[r2SCAN + T-matrix and Boltzmann transport] periclase (MgO), Gd_{Mg} defect, defects of charge +1, ignoring scattering from mobile carriers (remark: this method missed its lab check on dopants that give free carriers; the defect's scattering is probably a little low): lattice contribution to the thermal conductivity at 300 K with 1 × 10¹⁷ defects per cm³ = 53.7 W m-1 K-1, κL at 300 K with 1 × 10¹⁸ defects/cm³ = 53.3 W m-1 K-1, lattice thermal conductivity at 300 K for a defect concentration of 1 × 10¹⁹ cm⁻³ = 50.1 W m-1 K-1, κph (T = 300 K, N_def = 1 × 10²⁰ cm⁻³) = 35.8 W m-1 K-1, lattice part of the thermal conductivity at 300 K with 1 × 10²¹ defects per cm³ = 13.9 W m-1 K-1
[PBEsol (partly with r2SCAN force constants) + T-matrix and Boltzmann transport] rutile GeO2 [P42/mnm], Y on Ge's site, charge -1, no free-carrier scattering, 1e20 defects/cm³, averaged over directions (remark: the same calculation in r2SCAN missed its lab check on dopants that give free carriers; rough, as an atom is too loosely held to be harmonic): lattice thermal conductivity κL at 300 K in the mass-only approximation for defect scattering = 44.4 W m-1 K-1